Calculated properties

Crystal & Case & Method & Remark & E_form, charge state -1 [eV] \\
\hline
interstitial Cl in amorphous In-Ga-Zn-O with an In:Ga:Zn atomic ratio of 5:1:6 & at a site where it rests at charge -1 as a chloride ion, with Cl bonded to Zn at 2.45 Å, Zn at 2.53 Å, In at 2.63 Å, In at 2.75 Å, Fermi level at the conduction band minimum, against ½Cl2 & HISS & a learned potential made the glass; not checked against measurements; one site in one model & -0.65 \\